First-principles data

In experiments on ZrO2 (monoclinic, P21/c), the mean surface energy is 1.9 J/m² (surface enthalpy, derived from experimental data). Within DFT (PBEsol), the (0 1 0) surface of m-ZrO$_{2}$ (5.2 Å thick film) is found to have a surface formation energy of 2.4 J m-2. The (1 0 1) surface of intermetallic NiIn$_{2}$ (I4/mcm) (6.3 Å thick film) was studied in DFT (PBE), where its surface formation energy equals 0.7 J m-2. The (001) surface of C54 TiSi2 (Fddd) (4.3 Å film) was studied in DFT (PBEsol) (remark: doubtful: it includes the strain energy of another functional's geometry), where its surface formation energy equals 2.1 J m-2. The (100) surface of LaIrGe3 (I4mm) (8.8 Å film) was studied in PET-OMAD-S (machine-learned potential), where its surface formation energy equals 1.0 J m-2. The (0 0 1) surface of intermetallic AuGa (Pnma) (12.7 Å thick film) was studied in PET-OMAD-S (machine-learned potential), where its surface formation energy equals 1.0 J m-2. Within DFT-LDA, the (010) face of Zn3SSeTe (Cm, No. 8) (6.1 Å thick layer) (remark: doubtful: it includes the strain energy of another functional's geometry) is found to have a surface formation energy of 0.6 J m-2. The (010) surface of LaCN2Cl (P21/m) (8.0 Å film) was studied in DFT (PBEsol), where its surface formation energy equals 0.7 J m-2. Within DFT (PBE), the (11$\bar{2}$0) surface of WC-type MoN (P$\bar{6}$m2) (5.7 Å thick film) (remark: doubtful: it includes the strain energy of another functional's geometry) is found to have a surface formation energy of 1.8 J m-2. The (11$\bar{2}$0) surface of Ga$_{3}$PAsSb (P3m1) (4.1 Å thick film) was studied in DFT (PBE), where its surface formation energy equals 0.4 J m-2. The (010) surface of Sc4InN5 (Immm) (6.8 Å film) was studied in SevenNet-l3i5 (machine-learned potential), where its surface formation energy equals 1.0 J m-2. Within SevenNet-l3i5 (machine-learned potential), the (0 1 0) surface of CoNiB (cobalt nickel boride) (Ima2) (4.9 Å thick film) is found to have a surface formation energy of 3.1 J m-2. Within MACE-MPA-0 (machine-learned potential), the (010) surface of BaAl2Si2 (Pnma) (6.4 Å film) is found to have a surface formation energy of 0.8 J m-2. Within DFT (r2SCAN), the (1 1 0) surface of tetrataenite (FeNi) (3.5 Å thick film) is found to have a surface formation energy of 2.5 J m-2. Within revPBE, the (11$\bar{2}$0) surface of GaAl$_{2}$P$_{3}$ (gallium aluminum phosphide) (P3m1) (3.9 Å thick film) (remark: doubtful: it includes the strain energy of another functional's geometry) is found to have a surface formation energy of 0.6 J m-2. Within DFT (r2SCAN), the (1 0 0) surface of intermetallic LiSc (P4/nmm) (9.6 Å thick film) (remark: doubtful: it includes the strain energy of another functional's geometry) is found to have a surface formation energy of 0.9 J m-2. Within DFT (PBEsol), the (11$\bar{2}$0) surface of ordered Sc$_{0.75}$In$_{0.25}$N (R$\bar{3}$m) (8.0 Å thick film) is found to have a surface formation energy of 2.6 J m-2.